DFT results

Within AM05, the (100) surface of Co2Ni3Al2 (space group C2/m) (3.7 Å film) is found to have a computed bandgap energy of 0.00 eV.
Within LAK, a (0 1 0) slab of MgPb2Sn2Se5 (space group Imm2) (12.0 Å slab) is found to have a valence band maximum below the vacuum level of 4.32 eV.
CaPd12 (space group P6/mmm) was studied in r²SCAN+SOC, where its electronic density of states near the Fermi level (within about 0.4 eV) equals 1.292 states/eV per atom.
Within HISS, the (11-20) surface of CsRb3Au4 (space group R-3m) (11.5 Å film) is found to have a computed bandgap energy of 1.23 eV.